{"formula": "monoclinic Ta3Nb3Br16", "sg": "Cm, #8", "case": "under biaxial strain of +0.5% in the (001) plane", "xc": "SevenNet-l3i5+D3(BJ) (machine-learned potential)", "atomic volume [A^3/atom]": 25.7}